hybrid DFT (HSE06) run on Bi2CdZnO4Cl2 (Pm) finished: calculated band gap E_g = 4.2 eV
G0W0 from r2SCAN, before the exciton run on BiScO4 (P-1) finished: calculated G0W0 band gap without excitonic effects = 2.29 eV